Calculated properties

When monoclinic Na$_3$Mn$_2$SbO$_6$ in C2/m is calculated with r²SCAN+U, the single-crystal elastic constant C11 is 213 GPa, the single-crystal elastic constant C12 is 83.9 GPa, the single-crystal elastic constant C13 is 41.5 GPa, the single-crystal elastic constant C22 is 219 GPa, the single-crystal elastic constant C23 is 39.4 GPa and the single-crystal elastic constant C33 is 167 GPa.

When tetragonal La$_2$MgRuC in P4/mmm is calculated with r²SCAN, the C 2p electron count per atom (filled states) is 3.1 and the centre of gravity of the occupied C 2p states with respect to the Fermi energy is -2.95 eV.